Simulation summary

Compound, Case, Theory, W–OH Wiberg bond index (min), Maximum W–OH Wiberg bond index, Wiberg bond index (WBI) of the W–water bond
W(OH)5(H2O)⁻ (aq), "distorted octahedral, triplet", ωB97M-V/SMD//B3LYP-D4 with no outer waters, 0.52, 0.80, 0.24